{"formula": "La grain-boundary diffusion in the Σ = 11 (113)[1-10] symmetric tilt GB of FCC Rh", "xc": "r2SCAN", "remark": "this method missed its lab check", "diffusion barrier of the La_RhV_Rh pair along [1-10] [eV]": 3.14, "diffusion barrier of the La_RhV_Rh pair along [33-2] [eV]": 3.55}